Simulation summary

revM06 predicts that Cd2SeS (space group P-4m2) has a mixing energy relative to CdS and CdSe in the F-43m structure of 4.867 meV/atom.